DFT results

With r2SCAN+rVV10, we obtain for wz-AlN:In (25 at.% of cations) with In in unbroken [0001] columns (fully relaxed Al$_{36}$In$_{12}$N$_{48}$ supercell) a mean Born effective charge of Al (perpendicular to c) of 2.58 e, a mean Born effective charge of Al (along c) of 2.64 e, a mean Born effective charge of In (perpendicular to c) of 2.66 e, a mean Born effective charge of In (along c) of 3.04 e, a mean Born effective charge of N (perpendicular to c) of -2.60 e and a mean Born effective charge of N (along c) of -2.74 e.
Calculations on O-deficient, Al-doped monoclinic ZrO$_{2}$ (P21/c), 6.25% of cation sites holding Al and 1.56% of O sites empty for charge neutrality (epitaxially strained to the (001) plane of the polar phase at -1% biaxial strain, in its own lowest-energy orientation, single Zr$_{30}$Al$_{2}$O$_{63}$ SQS) with r2SCAN+rVV10 yield a mean Born effective charge of Al of 3.36 e, a mean Born effective charge of Zr of 5.25 e and a mean Born effective charge of O of -2.61 e.
With r2SCAN+rVV10, we obtain for wurtzite AlN with 41.7% Sc on the cation sublattice ((0001)-oriented film at -3% biaxial strain, single Al$_{28}$Sc$_{20}$N$_{48}$ special quasirandom structure) a mean Born effective charge of Al (perpendicular to c) of 2.64 e, a mean Born effective charge of Al (along c) of 2.76 e, a mean Born effective charge of Sc (perpendicular to c) of 3.05 e, a mean Born effective charge of Sc (along c) of 3.13 e, a mean Born effective charge of N (perpendicular to c) of -2.81 e and a mean Born effective charge of N (along c) of -2.92 e.
Calculations on wurtzite AlN alloyed with Zn and Zr at 16.7% and 16.7% of the cation sites, respectively ((0001)-oriented film at -1% biaxial strain, single Al$_{32}$Zn$_{8}$Zr$_{8}$N$_{48}$ special quasirandom structure) with r2SCAN+rVV10 yield a mean Born effective charge of Al (perpendicular to c) of 2.64 e, a mean Born effective charge of Al (along c) of 2.75 e, a mean Born effective charge of Zn (perpendicular to c) of 1.81 e, a mean Born effective charge of Zn (along c) of 1.95 e, a mean Born effective charge of Zr (perpendicular to c) of 3.95 e and a mean Born effective charge of Zr (along c) of 4.26 e.
With r2SCAN+rVV10, we obtain for wurtzite AlN alloyed with Ca and Ta at 25% and 12.5% of the cation sites, respectively (0 GPa, Al$_{30}$Ca$_{12}$Ta$_{6}$N$_{48}$ quasirandom supercell, single configuration) a mean Born effective charge of Al (perpendicular to c) of 2.67 e, a mean Born effective charge of Al (along c) of 2.67 e, a mean Born effective charge of Ta (perpendicular to c) of 3.94 e, a mean Born effective charge of Ta (along c) of 4.54 e, a mean Born effective charge of Ca (perpendicular to c) of 2.16 e and a mean Born effective charge of Ca (along c) of 2.30 e.
Calculations on O-substituted wurtzite Al$_{0.75}$Sc$_{0.25}$N (anion-site fraction 6.25%) with compensating cation vacancies (cation-site fraction 2.08%) ((0001)-oriented film at -1% biaxial strain, single Al$_{35}$Sc$_{12}$N$_{45}$O$_{3}$ special quasirandom structure) with r2SCAN+rVV10 yield a mean Born effective charge of Al (perpendicular to c) of 2.60 e, a mean Born effective charge of Al (along c) of 2.70 e, a mean Born effective charge of Sc (perpendicular to c) of 3.02 e, a mean Born effective charge of Sc (along c) of 3.24 e, a mean Born effective charge of N (perpendicular to c) of -2.69 e and a mean Born effective charge of N (along c) of -2.77 e.
Calculations on wurtzite AlN alloyed with Mg and Ta at 25% and 12.5% of the cation sites, respectively ((0001)-oriented film at +1% biaxial strain, single Al$_{30}$Mg$_{12}$Ta$_{6}$N$_{48}$ special quasirandom structure) with r2SCAN+rVV10 yield a mean Born effective charge of Al (perpendicular to c) of 2.64 e, a mean Born effective charge of Al (along c) of 2.75 e, a mean Born effective charge of Ta (perpendicular to c) of 3.74 e, a mean Born effective charge of Ta (along c) of 4.53 e, a mean Born effective charge of Mg (perpendicular to c) of 1.82 e and a mean Born effective charge of Mg (along c) of 2.04 e.
Calculations on wz-AlN ((0001) thin film under -3% biaxial strain) with r2SCAN+rVV10 yield a mean Born effective charge of Al (perpendicular to c) of 2.52 e, a mean Born effective charge of Al (along c) of 2.66 e, a mean Born effective charge of N (perpendicular to c) of -2.52 e and a mean Born effective charge of N (along c) of -2.66 e.
Calculations on Ca/O co-substituted wurtzite Al$_{0.67}$Sc$_{0.33}$N (2.08% of cation sites Ca, 2.08% of anion sites O) (0 GPa, Al$_{31}$Sc$_{16}$CaN$_{47}$O quasirandom supercell, single configuration) with r2SCAN+rVV10 yield a mean Born effective charge of Al (perpendicular to c) of 2.64 e, a mean Born effective charge of Al (along c) of 2.75 e, a mean Born effective charge of Sc (perpendicular to c) of 3.00 e, a mean Born effective charge of Sc (along c) of 3.27 e, a mean Born effective charge of Ca (perpendicular to c) of 2.24 e and a mean Born effective charge of Ca (along c) of 2.23 e.
Calculations on wurtzite Al$_{0.75}$Sc$_{0.25}$N alloyed with Mg and Hf at 2.08% and 2.08% of the cation sites, respectively (0 GPa, Al$_{34}$Sc$_{12}$HfMgN$_{48}$ quasirandom supercell, single configuration) with r2SCAN+rVV10 yield a mean Born effective charge of Al (perpendicular to c) of 2.61 e, a mean Born effective charge of Al (along c) of 2.72 e, a mean Born effective charge of Sc (perpendicular to c) of 2.99 e, a mean Born effective charge of Sc (along c) of 3.27 e, a mean Born effective charge of Mg (perpendicular to c) of 1.89 e and a mean Born effective charge of Mg (along c) of 1.92 e.
With r2SCAN+rVV10, we obtain for oxygen-deficient monoclinic ZrO$_{2}$ (P21/c) with Al at a cation fraction of 12.5%, compensating vacancies at 3.12% of the oxygen positions and plane-by-plane dopant filling of contiguous cation planes normal to the polar cell's b axis (fully relaxed Zr$_{28}$Al$_{4}$O$_{62}$ supercell) (remark: the monoclinic phase is strongly distorted) a mean Born effective charge of Al of 3.26 e, a mean Born effective charge of Zr of 5.17 e and a mean Born effective charge of O of -2.55 e.
Calculations on polar orthorhombic (Pca21) HfO$_{2}$ with Al on 12.5% of the cation sites and Ta on 12.5% of the cation sites (0 GPa, Hf$_{24}$Al$_{4}$Ta$_{4}$O$_{64}$ quasirandom supercell, single configuration) with r2SCAN+rVV10 yield a mean Born effective charge of Al of 3.37 e, a mean Born effective charge of Hf of 5.20 e, a mean Born effective charge of Ta of 6.10 e and a mean Born effective charge of O of -2.54 e.
With r2SCAN+rVV10, we obtain for polar orthorhombic (Pca21) HfO$_{2}$ with Al on 6.25% of the cation sites and Nb on 6.25% of the cation sites (0 GPa, Hf$_{28}$Al$_{2}$Nb$_{2}$O$_{64}$ quasirandom supercell, single configuration) a mean Born effective charge of Al of 3.44 e, a mean Born effective charge of Hf of 5.21 e, a mean Born effective charge of Nb of 6.10 e and a mean Born effective charge of O of -2.58 e.
With r2SCAN+rVV10, we obtain for polar orthorhombic (Pca21) ZrO2 with Al on 6.25% of the cation sites and F on 3.12% of the anion sites (stress-free, one quasi-random Zr30Al2O62F2 cell) a mean Born effective charge of Al of 3.40 e, a mean Born effective charge of Zr of 5.32 e, a mean Born effective charge of O of -2.64 e and a mean Born effective charge of F of -1.53 e.
Calculations on wurtzite Al$_{0.67}$Sc$_{0.33}$N with 8.33% La on the cation sublattice (0 GPa, Al$_{28}$Sc$_{16}$La$_{4}$N$_{48}$ quasirandom supercell, single configuration) with r2SCAN+rVV10 yield a mean Born effective charge of Al (perpendicular to c) of 2.67 e, a mean Born effective charge of Al (along c) of 2.74 e, a mean Born effective charge of Sc (perpendicular to c) of 3.05 e, a mean Born effective charge of Sc (along c) of 3.33 e, a mean Born effective charge of La (perpendicular to c) of 3.83 e and a mean Born effective charge of La (along c) of 3.77 e.
Calculations on wurtzite AlN alloyed with Ca and Ti at 16.7% and 16.7% of the cation sites, respectively ((0001)-oriented film at 0% biaxial strain, single Al$_{32}$Ca$_{8}$Ti$_{8}$N$_{48}$ special quasirandom structure) with r2SCAN+rVV10 yield a mean Born effective charge of Al (perpendicular to c) of 2.67 e, a mean Born effective charge of Al (along c) of 2.78 e, a mean Born effective charge of Ca (perpendicular to c) of 2.21 e, a mean Born effective charge of Ca (along c) of 2.29 e, a mean Born effective charge of Ti (perpendicular to c) of 3.39 e and a mean Born effective charge of Ti (along c) of 3.58 e.
Calculations on wurtzite AlN alloyed with Ca and Ti at 8.33% and 8.33% of the cation sites, respectively (0 GPa, Al$_{40}$Ca$_{4}$Ti$_{4}$N$_{48}$ quasirandom supercell, single configuration) with r2SCAN+rVV10 yield a mean Born effective charge of Al (perpendicular to c) of 2.59 e, a mean Born effective charge of Al (along c) of 2.73 e, a mean Born effective charge of Ca (perpendicular to c) of 2.17 e, a mean Born effective charge of Ca (along c) of 2.38 e, a mean Born effective charge of Ti (perpendicular to c) of 3.46 e and a mean Born effective charge of Ti (along c) of 3.89 e.
Calculations on wurtzite Al$_{0.75}$Sc$_{0.25}$N with 8.33% Y on the cation sublattice ((0001)-oriented film at 0% biaxial strain, single Al$_{32}$Sc$_{12}$Y$_{4}$N$_{48}$ special quasirandom structure) with r2SCAN+rVV10 yield a mean Born effective charge of Al (perpendicular to c) of 2.63 e, a mean Born effective charge of Al (along c) of 2.74 e, a mean Born effective charge of Y (perpendicular to c) of 3.20 e, a mean Born effective charge of Y (along c) of 3.35 e, a mean Born effective charge of Sc (perpendicular to c) of 3.01 e and a mean Born effective charge of Sc (along c) of 3.29 e.
Calculations on wurtzite AlN alloyed with Ca and V at 4.17% and 2.08% of the cation sites, respectively (0 GPa, Al$_{45}$Ca$_{2}$VN$_{48}$ quasirandom supercell, single configuration) with r2SCAN+rVV10 yield a mean Born effective charge of Al (perpendicular to c) of 2.56 e, a mean Born effective charge of Al (along c) of 2.71 e, a mean Born effective charge of Ca (perpendicular to c) of 2.16 e, a mean Born effective charge of Ca (along c) of 2.23 e, a mean Born effective charge of V (perpendicular to c) of 3.02 e and a mean Born effective charge of V (along c) of 3.65 e.
With r2SCAN+rVV10, we obtain for wurtzite AlN with 4.17% Sc on the cation sublattice (0 GPa, Al$_{46}$Sc$_{2}$N$_{48}$ quasirandom supercell, single configuration) a mean Born effective charge of Al (perpendicular to c) of 2.54 e, a mean Born effective charge of Al (along c) of 2.69 e, a mean Born effective charge of Sc (perpendicular to c) of 2.94 e, a mean Born effective charge of Sc (along c) of 3.14 e, a mean Born effective charge of N (perpendicular to c) of -2.56 e and a mean Born effective charge of N (along c) of -2.71 e.
With r2SCAN+rVV10, we obtain for wurtzite Al$_{0.67}$Sc$_{0.33}$N alloyed with Zn and Ti at 2.08% and 2.08% of the cation sites, respectively (0 GPa, Al$_{30}$Sc$_{16}$TiZnN$_{48}$ quasirandom supercell, single configuration) a mean Born effective charge of Al (perpendicular to c) of 2.66 e, a mean Born effective charge of Al (along c) of 2.78 e, a mean Born effective charge of Sc (perpendicular to c) of 3.00 e, a mean Born effective charge of Sc (along c) of 3.27 e, a mean Born effective charge of Zn (perpendicular to c) of 1.77 e and a mean Born effective charge of Zn (along c) of 1.90 e.
Calculations on polar orthorhombic (Pca21) HfO$_{2}$ with Al on 6.25% of the cation sites and Ta on 6.25% of the cation sites (0 GPa, Hf$_{28}$Al$_{2}$Ta$_{2}$O$_{64}$ quasirandom supercell, single configuration) with r2SCAN+rVV10 yield a mean Born effective charge of Al of 3.44 e, a mean Born effective charge of Hf of 5.19 e, a mean Born effective charge of Ta of 6.13 e and a mean Born effective charge of O of -2.57 e.
With r2SCAN+rVV10, we obtain for wurtzite AlN with Mg on 12.5% of the cation sites and Hf on 12.5% of the cation sites, with the dopants confined to every second basal plane (stress-free, Al36Mg6Hf6N48 cell) a mean Born effective charge of Al (perpendicular to c) of 2.58 e, a mean Born effective charge of Al (along c) of 2.71 e, a mean Born effective charge of Mg (perpendicular to c) of 1.86 e, a mean Born effective charge of Mg (along c) of 1.93 e, a mean Born effective charge of Hf (perpendicular to c) of 3.58 e and a mean Born effective charge of Hf (along c) of 3.93 e.
Calculations on wurtzite AlN alloyed with Sr and Ge at 12.5% and 12.5% of the cation sites, respectively (0 GPa, Al$_{36}$Sr$_{6}$Ge$_{6}$N$_{48}$ quasirandom supercell, single configuration) with r2SCAN+rVV10 yield a mean Born effective charge of Al (perpendicular to c) of 2.60 e, a mean Born effective charge of Al (along c) of 2.70 e, a mean Born effective charge of Ge (perpendicular to c) of 3.06 e, a mean Born effective charge of Ge (along c) of 3.17 e, a mean Born effective charge of Sr (perpendicular to c) of 2.27 e and a mean Born effective charge of Sr (along c) of 2.25 e.